DFT results

## the reaction Pt(CH3)3Cp(g) + SiH2I2(g) → PtSi(s) + CpH(g) + 3/2 C2H4(g) + H2(g) + 2 HI(g)
RPBE//rev-vdW-DF2 results
remark: this method missed its lab check, putting depositions too far uphill
electronic reaction energy ΔE$_r$: -0.01 eV
reaction free energy ΔG(T = 200 °C, p$_i$ = 1 bar for each gas): -2.43 eV
reaction free energy ΔG(T = 300 °C, p$_i$ = 1 bar for each gas): -2.86 eV
reaction free energy ΔG(T = 400 °C, p$_i$ = 1 bar for each gas): -3.29 eV

## the reaction RhCl(PF3)2(g) + 1/6 Al(CH3)3(g) → Rh(s) + 1/6 AlCl3(g) + 2 PF3(g) + 1/2 CH3Cl(g)
rev-vdW-DF2 results
remark: this method missed its lab check, putting depositions too far uphill
electronic reaction energy ΔE$_r$: -0.53 eV
reaction free energy ΔG(T = 200 °C, p$_i$ = 1 bar for each gas): -1.60 eV
reaction free energy ΔG(T = 300 °C, p$_i$ = 1 bar for each gas): -1.81 eV
reaction free energy ΔG(T = 400 °C, p$_i$ = 1 bar for each gas): -2.00 eV

## reaction 13/6 [Al(N(CH3)2)3]2(g) + TiBr4(g) → Al3Ti(s) + 4/3 AlBr3(g) + 13 CH3NCH2(g) + 13/2 H2(g)
r2SCAN+rVV10//rev-vdW-DF2 results
remark: this method missed its lab check, putting depositions too far uphill
electronic reaction energy ΔE$_r$: 24.39 eV
reaction free energy ΔG(T = 200 °C, p$_i$ = 1 bar for each gas): 8.75 eV
reaction free energy ΔG(T = 300 °C, p$_i$ = 1 bar for each gas): 6.00 eV
reaction free energy ΔG(T = 400 °C, p$_i$ = 1 bar for each gas): 3.25 eV

## reaction 2/3 Al(CH3)3(g) + MoO2Br2(g) → Mo(s) + 2/3 AlBr3(g) + 2 CO(g) + 3 H2(g)
optB88-vdW//rev-vdW-DF2 results
remark: this method missed its lab check, putting depositions too far uphill
electronic reaction energy ΔE$_r$: 2.85 eV
reaction free energy ΔG(T = 200 °C, p$_i$ = 1 bar for each gas): -0.01 eV
reaction free energy ΔG(T = 300 °C, p$_i$ = 1 bar for each gas): -0.48 eV
reaction free energy ΔG(T = 400 °C, p$_i$ = 1 bar for each gas): -0.96 eV

## the reaction Ru(C2H5)Cp(CO)2(g) + 7/2 N2H4(g) → Ru(s) + 7 HCN(g) + 2 CO(g) + 17/2 H2(g)
optB88-vdW//rev-vdW-DF2 results
remark: this method missed its lab check, putting depositions too far uphill
electronic reaction energy ΔE$_r$: 9.40 eV
reaction free energy ΔG(T = 200 °C, p$_i$ = 1 bar for each gas): -1.67 eV
reaction free energy ΔG(T = 300 °C, p$_i$ = 1 bar for each gas): -3.47 eV
reaction free energy ΔG(T = 400 °C, p$_i$ = 1 bar for each gas): -5.30 eV

## reaction 2 Ni(Me-amd)2(g) + 1/2 Si2H6(g) → Ni2Si(s) + 4 CH3NC(CH3)NCH2(g) + 7/2 H2(g), Me-amd: N,N'-dimethylacetamidinate
r2SCAN+rVV10//rev-vdW-DF2 results
remark: this method missed its lab check, putting depositions too far uphill
electronic reaction energy ΔE$_r$: 2.44 eV
reaction free energy ΔG(T = 200 °C, p$_i$ = 1 bar for each gas): -1.51 eV
reaction free energy ΔG(T = 300 °C, p$_i$ = 1 bar for each gas): -2.19 eV
reaction free energy ΔG(T = 400 °C, p$_i$ = 1 bar for each gas): -2.88 eV

## reaction Ir(CH2CHCHCH2)Cp(g) + 9 NH3(g) → Ir(s) + 9 HCN(g) + 29/2 H2(g)
r2SCAN+rVV10//rev-vdW-DF2 results
remark: this method missed its lab check, putting depositions too far uphill
electronic reaction energy ΔE$_r$: 19.62 eV
reaction free energy ΔG(T = 200 °C, p$_i$ = 1 bar for each gas): 7.67 eV
reaction free energy ΔG(T = 300 °C, p$_i$ = 1 bar for each gas): 5.87 eV
reaction free energy ΔG(T = 400 °C, p$_i$ = 1 bar for each gas): 4.03 eV

## reaction of gaseous WF$_6$ with 5 SiH$_3$N(CH$_3$)$_2$(g) to give solid WSi$_2$, 5 HN(CH$_3$)$_2$(g), 3 SiF$_2$(g) and 5 H$_2$(g)
RPBE//rev-vdW-DF2 results
remark: this method missed its lab check, putting depositions too far uphill
electronic reaction energy ΔE$_r$: -0.80 eV
reaction free energy ΔG(T = 200 °C, p$_i$ = 1 bar for each gas): -5.12 eV
reaction free energy ΔG(T = 300 °C, p$_i$ = 1 bar for each gas): -6.02 eV
reaction free energy ΔG(T = 400 °C, p$_i$ = 1 bar for each gas): -6.90 eV

## the reaction Co(tmeda)Cl2(g) + 2 SiH3CH3(g) → CoSi2(s) + tmeda(g) + C2H4(g) + 3 H2(g) + 2 HCl(g), tmeda: tetramethylethylenediamine
r2SCAN+rVV10//rev-vdW-DF2 results
remark: this method missed its lab check, putting depositions too far uphill
electronic reaction energy ΔE$_r$: 1.95 eV
reaction free energy ΔG(T = 200 °C, p$_i$ = 1 bar for each gas): -0.59 eV
reaction free energy ΔG(T = 300 °C, p$_i$ = 1 bar for each gas): -1.04 eV
reaction free energy ΔG(T = 400 °C, p$_i$ = 1 bar for each gas): -1.49 eV

## reaction WF6(g) + 3/2 SiH3CH3(g) → W(s) + 3/2 SiF4(g) + 9/4 H2(g) + 3/2 CH3(g)
RPBE//rev-vdW-DF2 results
remark: this method missed its lab check, putting depositions too far uphill
electronic reaction energy ΔE$_r$: -1.39 eV
reaction free energy ΔG(T = 200 °C, p$_i$ = 1 bar for each gas): -3.19 eV
reaction free energy ΔG(T = 300 °C, p$_i$ = 1 bar for each gas): -3.52 eV
reaction free energy ΔG(T = 400 °C, p$_i$ = 1 bar for each gas): -3.85 eV

## the reaction 3 Mo(C6H6)2(g) + 1/2 Si2H6(g) → Mo3Si(s) + 6 C6H6(g) + 3/2 H2(g)
RPBE//rev-vdW-DF2 results
remark: this method missed its lab check, putting depositions too far uphill
electronic reaction energy ΔE$_r$: -6.87 eV
reaction free energy ΔG(T = 200 °C, p$_i$ = 1 bar for each gas): -9.66 eV
reaction free energy ΔG(T = 300 °C, p$_i$ = 1 bar for each gas): -10.23 eV
reaction free energy ΔG(T = 400 °C, p$_i$ = 1 bar for each gas): -10.80 eV

## reaction Ti(CH3)Cl3(g) + 7/2 SiH4(g) → TiSi2(s) + 3/2 SiCl2(g) + 13/2 H2(g) + CH4(g)
optB88-vdW//rev-vdW-DF2 results
remark: this method missed its lab check, putting depositions too far uphill
electronic reaction energy ΔE$_r$: 1.10 eV
reaction free energy ΔG(T = 200 °C, p$_i$ = 1 bar for each gas): -1.39 eV
reaction free energy ΔG(T = 300 °C, p$_i$ = 1 bar for each gas): -1.87 eV
reaction free energy ΔG(T = 400 °C, p$_i$ = 1 bar for each gas): -2.37 eV

## reaction 1/2 IrAl(s) + Al(CH3CH(CH2)CH3)3(g) → 1/2 IrAl3(s) + 21/4 C(s) + 27/4 CH4(g)
RPBE//rev-vdW-DF2 results
remark: this method missed its lab check, putting depositions too far uphill
electronic reaction energy ΔE$_r$: -3.31 eV
reaction free energy ΔG(T = 200 °C, p$_i$ = 1 bar for each gas): -7.19 eV
reaction free energy ΔG(T = 300 °C, p$_i$ = 1 bar for each gas): -7.91 eV
reaction free energy ΔG(T = 400 °C, p$_i$ = 1 bar for each gas): -8.60 eV

## reaction Mo(N(CH3)2)4(g) + Si2H6(g) → MoSi2(s) + 4 HN(CH3)2(g) + H2(g)
rev-vdW-DF2 results
remark: this method missed its lab check, putting depositions too far uphill
electronic reaction energy ΔE$_r$: -3.56 eV
reaction free energy ΔG(T = 200 °C, p$_i$ = 1 bar for each gas): -5.12 eV
reaction free energy ΔG(T = 300 °C, p$_i$ = 1 bar for each gas): -5.49 eV
reaction free energy ΔG(T = 400 °C, p$_i$ = 1 bar for each gas): -5.86 eV

## the reaction Al(CH3CH(CH2)CH3)3(g) + CoCp(CO)2(g) → CoAl(s) + CpH(g) + CH3CH(CH3)CH3(g) + 2 CH3C(CH2)CH3(g) + 2 CO(g)
optB88-vdW//rev-vdW-DF2 results
remark: this method missed its lab check, putting depositions too far uphill
electronic reaction energy ΔE$_r$: 1.31 eV
reaction free energy ΔG(T = 200 °C, p$_i$ = 1 bar for each gas): -1.75 eV
reaction free energy ΔG(T = 300 °C, p$_i$ = 1 bar for each gas): -2.34 eV
reaction free energy ΔG(T = 400 °C, p$_i$ = 1 bar for each gas): -2.91 eV

## reaction TaBr5(g) + 9/2 SiH3N(CH3)2(g) → TaSi2(s) + 9/2 CH3NCH2(g) + 5/2 SiBr2(g) + 9 H2(g)
RPBE//rev-vdW-DF2 results
remark: this method missed its lab check, putting depositions too far uphill
electronic reaction energy ΔE$_r$: 7.37 eV
reaction free energy ΔG(T = 200 °C, p$_i$ = 1 bar for each gas): -0.25 eV
reaction free energy ΔG(T = 300 °C, p$_i$ = 1 bar for each gas): -1.59 eV
reaction free energy ΔG(T = 400 °C, p$_i$ = 1 bar for each gas): -2.95 eV